Computed values

HSE06 gives a non-defective Al-O bond near the Al2O3-on-In0.5Ga0.5As(001) interface (cation-terminated) (1.3 Å into the amorphous Al2O3 from interface 1, the upper cation-terminated (001) face of In0.5Ga0.5As against Al2O3, total charge 0, reaction: among the atoms of Al-O + HCl, a step that breaks In-Cl, O-Al, Al-O and O-H and forms As-In, O-H, Al-O and Al-Cl) (remark: one path at one site in one model; an end point may not be fully relaxed; not checked against measurements) an energy of the initial state with respect to the neutral site plus free HCl of -0.41 eV and a formation energy of the final state from the neutral site and gas-phase HCl of 1.13 eV. r²SCAN predicts that Si on Hf's site near the interface of HfO2 on Si(001) (2.9 Å into the amorphous HfO2 from interface 2, the lower (001) face of Si against HfO2, at a site bonded to 6 O, Fermi level at the VBM of Si, against Si and hcp Hf) (remark: one site in one model; includes a wider rearrangement of the stack; not converged with the cell's size; not checked against measurements) has a formation energy, charge state 0 of 2.11 eV. LAK ΔSCF on r2SCAN geometries gives an O atom (bonded to 1 Ti at 1.99 Å and 2 Hf at 2.00 to 2.21 Å; 3.2 Å from the defect's centre; 1.9 Å into the monoclinic HfO2(001) from the electrode's outer plane) at C on O's site (1.5 Å outside the electrode's outer plane) in a stack of m-HfO2(001) between two Ti3AlC(001) contacts (remark: atoms' shifts narrowly missed their lab check; one small model of the interface; atoms move off their sites; the stack's own moments are left out) an O 1s chemical shift relative to the same atom in the absence of the defect of -0.32 eV. r2SCAN on r2SCAN+rVV10 geometries gives the reaction Si-O + CH3OH → Si-OCH3 + H-O of one molecule with one Si-O bond in a-SiOCN containing 11 at.% H (Si40O40N18C10H14 cell) (for one representative 1.64 Å Si–O bond, attacked Si coordinated by 2 O and 2 C, leaving O by 2 Si, Si–O–Si angle 120°) (remark: not checked against measurements; the glass is a bond-switching model) an E(pre-reaction complex) − E(empty glass) − E(free molecule) of -0.41 eV. optB88-vdW on rev-vdW-DF2 geometries predicts that an ordered monolayer of the phosphonic acid C10H6F17O3P (R-PO(OH)2 → RPO3H* + ½ H2, R = 1H,1H,2H,2H-perfluorodecyl) on pristine (111) facet of Ir (remark: not checked against measurements; a thicker slab probably binds a little more strongly; a small difference, which magnifies errors) has a grafting energy per additional molecule between grafting densities of 2.24 and 2.62 nm⁻² (negative = favourable) of -2.9 eV and a grafting energy per additional molecule between grafting densities of 2.62 and 3.14 nm⁻² (negative = favourable) of -4.0 eV. DD-PBE0 on HSE06 geometries predicts that the H(i)–La(Hf) pair in HfZrO4 (Pc, monoclinic) (polar orthorhombic phase, Hf and Zr in alternate (001) planes, charge +1, spin 1/2, about C1 symmetry, nucleus: O with 1 O at 2.07 Å, 1 Hf at 2.09 Å, 1 Zr at 2.11 Å and 1 La at 2.31 Å, with the most spin) (remark: a lower, rearranged state exists) has a ¹⁷O A_iso of -55.4 MHz, an axial component of the ¹⁷O hyperfine tensor, (A∥ − A_iso)/2 of -83.9 MHz, a ¹⁷O quadrupolar coupling constant CQ of -8.60 MHz and a spin-up minus spin-down electron count in the atom's Voronoi cell of 0.509 electrons. PBEsol gives a single Co adatom on Mo(110) with Cr in a quarter of its top layer (remark: the same calculation in r2SCAN+rVV10 missed its lab check on metal adatoms; the program warned about an electronic state; functionals disagree on its spin; the added element's arrangement is assumed) an adsorption energy relative to the free atom (negative = bound) of -5.406 eV. PBEsol ΔSCF on HSE06 geometries predicts that an Al atom (bonded to 3 O at 1.77 to 1.79 Å and 1 N at 1.78 Å; bonded to the added N; 5.1 Å into the amorphous Al2O3 from the interface) at an O vacancy with added N (charge -1; 5.3 Å into the amorphous Al2O3 from the interface) in a stack of amorphous Al2O3 on amorphous InGaZn4O7 (remark: atoms' shifts narrowly missed their lab check; one small model of the interface; the frozen core made Al's shifts 12% off in test molecules) has an Al 2p chemical shift relative to the same atom in the absence of the defect of -1.22 eV, an Al 2p ΔBE, initial-state part (with defect minus without, same atom) of -1.10 eV and a final-state relaxation contribution to the Al 2p BE shift vs. the same atom with no defect of -0.12 eV. HSE06 on r2SCAN geometries gives an In atom (bonded to 6 O; 3.98 Å from the defect) at an O vacancy holding one H (charge -1; as H on metal; the missing O was bonded to 1 In and 3 Zn; nearest metals In at 1.6 Å, Zn at 2.0 Å, Zn at 2.0 Å, Zn at 2.2 Å and Zn at 3.1 Å) in amorphous oxide with a metal composition of In:Ga:Zn = 2:1:3 (remark: such values missed their lab check, which had only other elements; a learned potential made the glass; it may ionize in a larger cell; metals trap two of the electrons, and in HSE06 such forms are almost never as stable as charge +1) a nuclear quadrupole interaction constant C_Q(¹¹⁵In) of 148 MHz. ωB97X-D3(BJ) gives the gas-phase reaction Ru(C2H5)Cp(CO) + Si(NH2)(OSiH3)3 → RuH(NHSi(OSiH3)3)(C2H5)Cp(CO) (second reactant: a molecular model of an amino group on oxide; surface modeled: silicon oxynitride) (remark: a species has a lower, rearranged form) a separation in the product of the hydrogen and nitrogen atoms whose bond was cleaved of 2.26 Å, a MBO of the broken H–N bond in the product of 0.00, a Ru-H distance in the product (new bond) of 1.57 Å, a BO_Mayer(Ru–H) of the new bond in the product of 0.75, a Ru-N distance in the product (new bond) of 2.06 Å and a BO_Mayer(Ru–N) of the new bond in the product of 0.67. r²SCAN gives oxygen-vacancy–hydrogen complex near the interface of an amorphous HfO2 film on amorphous In2O3 (within non-crystalline HfO2, 2.0 Å from interface no. 1) (remark: one site in one model; includes a wider rearrangement of the stack; a lower structure may be missing; the passivant doesn't stay bonded at the defect; binding against interstitial H probably comes from the glass's unlike sites, not an attraction; not checked against measurements) a H dissociation energy to interstitial H 5.4 Å into a-HfO2, EF at mid-gap of a-In2O3 of 0.42 eV. a mean-field microkinetic model on RPBE//rev-vdW-DF2 (worse than guessing on published processes) predicts that a thermal ALD process for TiSi2 with a Ti(C6H6)2 dose, then a SiH2Cl2 dose, on Si/Ti-terminated C54-TiSi2(131) (cell axes a < b < c) (doses: 10 Pa for 2 s then 100 Pa for 10 s, with 5 s purges) (remark: this model missed its lab check; the model has no sink for the precursor's carbon, so any that stays limits growth; saturation is unsure, as dense layers rebuild the surface; no growth of TiSi2; that may be false, as this functional puts deposition too far uphill) has a net GPC (Si, 400 °C) of 0.00 atoms/nm² and a net GPC (Ti, 400 °C) of 0.00 atoms/nm². HISS + transition-state theory with r2SCAN prefactors predicts that interstitial H in amorphous In-Ga-Mg oxide (In:Ga:Mg = 1:1:1) (154-atom sample no. 3) (remark: a learned potential made the glass; the activation energy is too high, to judge by measurements on In-Ga-Zn oxides) has a lg(D / cm² s⁻¹) at 100 °C for q = +1 of -21.8, a lg(D / cm² s⁻¹) at 200 °C for q = +1 of -17.4, a lg(D / cm² s⁻¹) at 300 °C for q = +1 of -14.5 and a lg(D / cm² s⁻¹) at 400 °C for q = +1 of -12.5. RPBE-D3//r2SCAN+rVV10 predicts that GeH4 on an a-HfO2 slab with a surface density of 6.7 F per nm² (undissociated, 0.84 molecules/nm²) (remark: not checked against measurements; one small patch, and a learned potential made the glass; the surface is metastable, as it has a lower form) has an adsorption energy, negative when adsorption is favourable of -0.47 eV. DD-PBE0 on HSE06 geometries gives La on Al's site next to Y on Al's site in alpha-Al2O3 (R-3c) (charge -1, spin 1/2, about C1 symmetry, nucleus: Al with 6 O at 1.83 to 2.01 Å, 2.98 Å from the atom with the most spin) a ²⁷Al nuclear quadrupole coupling constant (NQCC) of -4.46 MHz and a spin-up minus spin-down electron count in the atom's Voronoi cell of 0.003 electrons. r2SCAN+rVV10 predicts that an anatase TiO2 supercell of 12 formula units with 4 Mg and 8 Sb substituting for Ti (lowest-energy configuration found, relaxed to zero stress, space group Cm) (remark: not checked against measurements) has a mean Sb–X distance (X = bonded atom) of 1.984 Å, a d_min of Sb bonds of 1.886 Å, an effective coordination number of Sb of 5.9, a maximum atomic displacement of Sb relative to its ideal position of 0.09 Å, a mean Mg–X distance (X = bonded atom) of 2.053 Å and a d_min of Mg bonds of 1.952 Å. r2SCAN molecular dynamics gives the recoil ejection of H from the surface of Si0.5Ge0.5(100)-(2×1), with one H on each dimer atom (kick along the outward normal to the H atom, which has 1 H-Si bond to the surface and lies 0.08 Å below the highest atom, 1.22 nm² cell at 0 K, one trajectory after a recoil of 3.707 eV) a sphere-integrated magnetic moment on the H after 2.13 fs of 0.00 μB, a sphere-integrated magnetic moment on the H after 4.91 fs of 0.00 μB, a sphere-integrated magnetic moment on the H after 9.06 fs of 0.32 μB and a sphere-integrated magnetic moment on the H after 14.97 fs of 0.36 μB. r²SCAN gives the V(O)–N(O) pair in rhombohedral perovskite LaAlO3 (defect charge of +1) an atoms-in-molecules (AIM) charge of one lanthanum atom 3.6 Å from the defect's center of 2.12 e, an atoms-in-molecules (AIM) charge of one oxygen atom 3.8 Å from the defect's center of -1.57 e and an atoms-in-molecules (AIM) charge of one oxygen atom 4.9 Å from the defect's center of -1.58 e. TASK on r2SCAN geometries predicts that MgZnO2 (Pmc21) with Ge on 3.12% of the Zn sites (6.6×10²⁰ cm⁻³) (ordered alloy, periodic array of neutral dopants, at the undoped r2SCAN lattice, site symmetry m, no spin-orbit coupling) (remark: not checked against measurements; another form is close in energy, and other methods may prefer it) has a calculated Ē_IB − E_VBM of the lowest in-gap impurity band of 0.12 eV, a calculated EIB,bottom − EV for the lowest impurity band in the gap of 0.01 eV, a calculated maximum energy of the lowest defect band in the gap above the valence band edge of 0.19 eV, a filling of the lowest impurity band in the gap of 100 %, a localization on Ge of the lowest impurity band in the gap of 3 % and a weight on Ge neighbor sites of the lowest-lying impurity band in the gap of 16 %. LDA predicts that zinc-blende-type AlN alloyed with Ga and Lu at cation fractions of 8.33% and 8.33%, respectively (cell and ions relaxed to zero stress, single Al40Ga4Lu4N48 SQS cell) (remark: not checked against measurements) has an a-axis length of 4.409 Å. rev-vdW-DF2 predicts that the band of the rock of CH3 bonded to Si (mixed with the antisymmetric Si-C stretch of CH3 bonded to Si; the 2nd highest in wavenumber of 3 such; 2 modes per cell) at the reacting site before the step O-SiMe3* + SiH(NMe2)3 → O-SiH(NMe2)2* + SiMe3(NMe2) (earlier: SiMe3(NMe2) binds at O-H and loses NMe2 as HNMe2) on SiO2(101) (α-cristobalite, 4.9 single silanols/nm²) (cell area 1.6 nm²) (remark: not checked against measurements) has an out-of-plane IR intensity per cell of 0.2 km/mol. rev-vdW-DF2//r2SCAN+rVV10 gives the etch step (*Ge)(*GeH)2Ge• + BCl3(g) → (*Ge)(*GeH)2GeCl + BCl2(g) (the dangling bond taking Cl from BCl3) on Ge(110) surface with each topmost Ge atom bonded to one H atom (1.36 nm² surface cell) (remark: not checked against measurements) an adsorption energy E_ads before reaction (negative = exothermic) of -0.32 eV and an energy of reaction for infinitely separated reactants and products of 1.36 eV. PBEsol ΔSCF on r2SCAN+rVV10 geometries predicts that a Ni atom (bonded to 4 C, and to Si and 2 Ni of the surface) of intact adsorbed Ni(CO)4 on clean NiSi(010) (Pnma setting, b the shortest axis) (adsorbed at an areal density of 0.89/nm²) (remark: its lab check passed, but had no case like this; the thin slab distorts; the surface is metastable, as it has a lower form; partly dissociated, with a bond stretched by over 18%; its calibration, in a metal, may not carry over; at best metastable, as a reacted form is lower; less sure for a transition metal in a compound) has a Ni 2p3/2 binding energy (referenced to the Fermi level, calibrated to one measured line) of 854.04 eV. LDA gives vacancy-compensated Y-doped Pca2₁ HfO2, Y on 6.25% of cation sites and vacancies on 1.56% of O sites (Hf30Y2O63 SQS (one configuration), (111) film strained biaxially by -3%, collective polarization reversal, o-t-o path) (remark: the same calculation in r2SCAN+rVV10 missed its lab check; real films switch at far lower fields) a forward intrinsic coercive field (maximum-slope estimate from the switching path) of 7.7 MV/cm and a homogeneous-switching coercive field from the path's steepest slope, backward of 7.6 MV/cm. r2SCAN+rVV10 predicts that the band of the Si-N stretch of NH2 bonded to Si (2 modes per cell) at the reacting site before the step N-H* + SiMe2(NMe2)2 → N-SiMe(NMe2)2* + CH4 on β-Si3N4(0001) surface terminated with 6.0 NH2 and 6.0 NH per nm² (cell area 1.5 nm²) has an average bond length for the stretching mode of 1.728 Å and a longitudinal Cartesian force constant between the bonded atoms of 20.2 eV/Å². TASK on r2SCAN+rVV10 geometries predicts that a short-circuited Pt(111)/wurtzite AlN(0001)/Pt(111) capacitor (8 cation planes thick, fcc Pt strained to fit the film, abrupt single-domain model, with 2/3 N added for each outermost cation at its top interface, polarized away from the top interface) (remark: the same calculation in HSE06 missed its lab check; an electrode reconstructed) has an electron Schottky barrier height with polarization pointing away from the interface of 4.67 eV, a Schottky barrier for electrons ΦBn (P toward the contact) of 4.41 eV, a hole barrier height for polarization directed away from the interface of 1.33 eV and a Schottky barrier for holes ΦBp (P toward the contact) of 1.59 eV. r2SCAN ΔSCF gives a Zn atom (neighbours O at 2.08, 2.09, 2.10 and 2.20 Å; H at 1.70 Å; nearest metal Zn at 2.82 Å; 1.7 Å from the defect) at interstitial H (charge -1; as H on metal; nearest metals Zn at 1.7 Å, Zn at 1.8 Å, Zn at 2.8 Å, Zn at 3.1 Å and In at 3.5 Å) in amorphous In-Zn mixed oxide with a molar In-to-Zn ratio of 1:1 (remark: not checked against measurements; a learned potential made the glass; usually not the lowest form at this charge; without the cell's charged background, about 0.2 eV higher per unit of positive charge) a Zn 2p core-level shift (CLS) from the mean Zn binding energy in the pristine film of -0.08 eV. r2SCAN+rVV10 gives WZ AlN(0001) between (0001)-oriented ruthenium plates with no voltage across them (8 cation planes thick, hcp Ru strained to fit the film, abrupt single-domain model, with 1/3 H added for each outermost cation at its top interface, polarized away from the top interface, planes counted from the interface that the polarization points away from) (remark: not checked against measurements) an average atoms-in-molecules (AIM) charge per cation in cation layer 1 of 2.39 e, an average atoms-in-molecules (AIM) charge per cation in cation layer 2 of 2.40 e, an average atoms-in-molecules (AIM) charge per cation in cation layer 3 of 2.40 e, an average atoms-in-molecules (AIM) charge per cation in cation layer 4 of 2.40 e, an average atoms-in-molecules (AIM) charge per cation in cation layer 5 of 2.40 e and an average atoms-in-molecules (AIM) charge per cation in cation layer 6 of 2.40 e. r²SCAN gives the Ti-decorated Σ19 (331)[1-10] symmetric tilt GB in face-centred cubic Cu (substituted for Cu, areal solute concentration 0.9 atoms/nm²) a minimum Ti-Cu distance of 2.56 Å, a QTAIM (Bader) atomic charge of the Ti solute of 1.41 e and an expansion normal to the boundary relative to the clean boundary of 0.02 Å. rev-vdW-DF2 gives the reaction Ru(cymene)(tmm)* → Ru(CH2C(CH)CH2)(cymene)* + H* on Ru(0001) precovered with 7.5 O per nm² (1.59 nm² cell, cymene: p-cymene, tmm: trimethylenemethane) (remark: this method missed its lab check on clean surfaces' barriers; any barrier to entering the layer is left out) a transition-state energy referenced to the vapor-phase reactant of -1.07 eV. r2SCAN+rVV10 gives the non-polar Pbcn phase of HfO2 with 3.12% of the cations replaced by Y and 3.12% by P (cell and ions relaxed to zero stress, single Hf30YPO64 SQS cell) an effective coordination number of O of 2.7 and an average length of bonds to O of 2.044 Å. HSE06 on r2SCAN geometries predicts that an O atom (bonded to 1 In, 2 Ga and 1 Zn; 2.82 Å from the defect) at interstitial H (charge -1; as H on metal; nearest metals Zn at 1.6 Å, Zn at 1.8 Å, Zn at 2.9 Å, In at 3.3 Å and Ga at 3.5 Å) in amorphous In-Ga-Zn oxide (In:Ga:Zn = 1:2:1) (remark: such values missed their lab check; a learned potential made the glass; usually not the lowest form at this charge; includes a lasting rearrangement of the glass) has a nuclear quadrupole coupling constant C_Q of ¹⁷O of 3.10 MHz.